Simulation summary

WC predicts that tetragonal MnAl (P4/mmm, no. 123) has an electronic density of states near the Fermi level (within about 0.2 eV) of 0.985 states/eV per atom, a ⟨v<sub>F</sub>⟩ of 2.749 10⁵ m/s, a spin polarization P close to the Fermi level of -82.34 % and a largest atomic spin magnetic moment of 1.800 μ_B. In experiments on MnAl (τ, P4/mmm), the ordered moment is 1.94 μB (for Mn).
DFT (LDA) gives tetragonal LaRh<sub>2</sub>Si<sub>2</sub>P (I4/mmm, no. 139) an electronic density of states near the Fermi level (within about 0.2 eV) of 0.452 states/eV per atom.
DFT-HSE06 predicts that tetragonal Mo<sub>2</sub>Si (I4/mcm, no. 140) has an electronic density of states near the Fermi level (within about 0.2 eV) of 0.559 states/eV per atom.
DFT-r2SCAN gives rhombohedral Pt<sub>4</sub>Au (R-3m, no. 166) an electronic density of states near the Fermi level (within about 0.2 eV) of 1.377 states/eV per atom.
DFT-PBEsol gives tetragonal AgCu<sub>2</sub>SbSe<sub>4</sub> (I-42m, no. 121) an electronic density of states near the Fermi level (within about 0.2 eV) of 0.224 states/eV per atom, a Hill shear modulus of 18.30 GPa, a VRH-averaged elastic modulus E of 50.13 GPa, an elastic modulus C<sub>11</sub> of 79.17 GPa, an elastic modulus C<sub>12</sub> of 58.58 GPa and an elastic modulus C<sub>13</sub> of 56.29 GPa.
TASK gives tetragonal Ti<sub>4</sub>Cr (I4/m, no. 87) an electronic density of states near the Fermi level (within about 0.2 eV) of 1.197 states/eV per atom.
SOGGA predicts that tetragonal Ca<sub>2</sub>IrZnC (P4/mmm, no. 123) has an electronic density of states near the Fermi level (within about 0.2 eV) of 0.449 states/eV per atom.
DFT-HSE06 gives trigonal HfCrC (P3m1, no. 156) an electronic density of states near the Fermi level (within about 0.2 eV) of 0.234 states/eV per atom, a spin polarization P close to the Fermi level of -81.21 %, an elastic modulus C<sub>11</sub> of 333.0 GPa, an elastic modulus C<sub>12</sub> of 70.85 GPa, an elastic modulus C<sub>13</sub> of 42.98 GPa and an elastic modulus C<sub>33</sub> of 210.7 GPa.
optB88-vdW gives monoclinic Ba<sub>2</sub>AuIn<sub>3</sub> (Cm, no. 8) (at 4 GPa) an electronic density of states near the Fermi level (within about 0.2 eV) of 0.740 states/eV per atom.
HISS gives T′-phase La<sub>2</sub>CuO<sub>4</sub> (-2.25% biaxial strain in the (100) plane, other dimensions held) an electronic density of states near the Fermi level (within about 0.2 eV) of 0.080 states/eV per atom, an E(ε) − E(0) of 15.15 meV atom⁻¹ and an average in-plane stress (σ<sub>xx</sub> + σ<sub>yy</sub>)/2 (tensile > 0) of -8.011 GPa.
WC gives NbTa (Cmmm) an electronic density of states near the Fermi level (within about 0.2 eV) of 1.447 states/eV per atom and a ⟨v<sub>F</sub>⟩ of 5.258 10⁵ m/s.
DFT-r2SCAN predicts that hexagonal Mo<sub>4</sub>SnPN<sub>2</sub> (P-6m2, no. 187) (on the lattice of Ti4SnPN2) has an electronic density of states near the Fermi level (within about 0.2 eV) of 0.787 states/eV per atom.
DFT-r2SCAN gives hexagonal ZrAl<sub>2</sub> (P6/mmm, no. 191) (-4.5% uniaxial strain along [1-100], other dimensions held) an electronic density of states near the Fermi level (within about 0.2 eV) of 0.332 states/eV per atom, a ⟨v<sub>F</sub>⟩ of 7.123 10⁵ m/s, an E(ε) − E(0) of 28.55 meV atom⁻¹ and a uniaxial stress (tension positive) of -12.31 GPa.
DFT-r2SCAN gives orthorhombic Sc<sub>3</sub>AlN (Cmmm, no. 65) an electronic density of states near the Fermi level (within about 0.2 eV) of 0.535 states/eV per atom.
AM05 gives La2Ge2Se (R-3m) an electronic density of states near the Fermi level (within about 0.2 eV) of 0.382 states/eV per atom.
r2SCAN+rVV10 gives ZrMoSe3Te (P3m1) (at 1 GPa) an electronic density of states near the Fermi level (within about 0.2 eV) of 0.359 states/eV per atom.
DFT-HSE06 gives orthorhombic BaIr<sub>2</sub>B<sub>2</sub> (Fddd, no. 70) an electronic density of states near the Fermi level (within about 0.2 eV) of 0.143 states/eV per atom.
DFT-r2SCAN gives CuAl3 (Pm-3m) (on the lattice of TiAl3) an electronic density of states near the Fermi level (within about 0.2 eV) of 0.346 states/eV per atom, a ⟨v<sub>F</sub>⟩ of 12.66 10⁵ m/s, a Drude plasma energy ħω_p averaged over directions of 10.58 eV and a directionally averaged resistivity–mean free path product of 6.258 10⁻¹⁶ Ω m².
r2SCAN+rVV10 predicts that tetragonal Ni<sub>5</sub>SbTe<sub>2</sub> (I4/mmm, no. 139) (at 4 GPa) has an electronic density of states near the Fermi level (within about 0.2 eV) of 0.663 states/eV per atom.
r2SCAN+SOC gives tetragonal ScTi<sub>4</sub>Cu (P4/mmm, no. 123) an electronic density of states near the Fermi level (within about 0.2 eV) of 0.774 states/eV per atom.
DFT-PBEsol predicts that orthorhombic Ti<sub>5</sub>Ir (Cmmm, no. 65) has an electronic density of states near the Fermi level (within about 0.2 eV) of 1.654 states/eV per atom, a Hill shear modulus of 50.97 GPa, a VRH-averaged elastic modulus E of 137.6 GPa, a Poisson's ratio (Voigt–Reuss–Hill average) of 0.350, a polycrystalline longitudinal elastic wave velocity v<sub>l</sub> of 5.352 km/s and a transverse sound velocity v<sub>t</sub> of the polycrystalline aggregate of 2.574 km/s.
LAK gives tetragonal Ag<sub>2</sub>Zn (I4/mmm, no. 139) (-1.2% biaxial strain in the (100) plane) an electronic density of states near the Fermi level (within about 0.2 eV) of 0.268 states/eV per atom and a ⟨v<sub>F</sub>⟩ of 11.95 10⁵ m/s.
DFT-HSE06 predicts that rhombohedral In<sub>3</sub>BNSb<sub>3</sub> (R3m, no. 160) has an electronic density of states near the Fermi level (within about 0.2 eV) of 0.205 states/eV per atom.
DFT-r2SCAN gives hexagonal TiNbGeC (P6<sub>3</sub>mc, no. 186) an electronic density of states near the Fermi level (within about 0.2 eV) of 0.504 states/eV per atom.